- NaTlAu2Te2 in P-3m1: r2SCAN+rVV10 states at the Fermi level 0.032 per eV per atom